Simulation summary

compound, symmetry, case, theory, remark, acceptor level above the VBM [eV], "deepest defect energy level (above the VBM or below the CBM, whichever is closer) [eV]"
CdZn4Te4Se, Imm2, N on Se's site, a hydrogen-like model (on r2SCAN+rVV10's band mass), a hydrogen-like estimate, 0.04, 0.04
Cu₃PSe₄, "Pmn2₁, No. 31", Siᵢ center, "r2SCAN, against HSE06's band edges", -, 0.51, 0.51